{"formula": "Ge-O bond cleavage of the Ge silicate cluster model GeF₃-OSi(OH)₃ by acid hydrolysis with H₃O⁺ in water", "case": "associative pathway, 3 additional explicit waters, etchant concentration 1 mol/L", "xc": "r2SCAN-D4/SMD//B3LYP-D4", "remark": "this method missed its lab check; in ωB97M-V/SMD it lies below a neighboring minimum, so is no barrier from that side", "Gibbs free energy of TS3 (H transfer) relative to the separated reactants at 25 °C [kJ/mol]": -22.7}